## Al at the symmetric Σ5 (310)[001] tilt GB in W (bcc), replacing W, 1.26 solute atoms per nm²
r2SCAN results
shortest aluminum-tungsten distance: 2.59 Å
Bader partial charge on the Al solute: 1.58 e
solute-induced expansion normal to the boundary (relative to the clean boundary): -0.01 Å